Calculated properties

Compound; Symmetry; Method; Result
Ce2Fe17N3; #166; DFT (r2SCAN); "average partial charge on cerium by Bader partitioning 1.61 e; average partial charge on iron by Bader partitioning 0.08 e; average partial charge on nitrogen by Bader partitioning -1.50 e"
AsPS3; Ima2; r2SCAN+rVV10; "hole effective mass along the b axis 0.78 m0; hole effective mass along a 1.0 m0; m_h* (∥ c) 1.8 m0"